Calculated properties

[r2SCAN] Si3Ge (P-4m2) with V on 2.08% of the Si sites (7.5×10²⁰ cm⁻³), ordered alloy, periodic array of neutral dopants, site beside 2 Si and 2 Ge, at the undoped r2SCAN lattice, site symmetry mm2, no spin-orbit coupling (remark: not checked against measurements; another form is close in energy, and other methods may prefer it): mean energy of the minority-spin V d level in the conduction band (above the valence band edge) = 1.50 eV, bottom of the minority-spin V d level in the conduction band (above the valence band edge) = 0.75 eV, top of the minority-spin V d level in the conduction band (above the valence band edge) = 2.97 eV, filling of the minority-spin V d level in the conduction band = 0.0 %, share on V of the minority-spin V d level in the conduction band = 48 %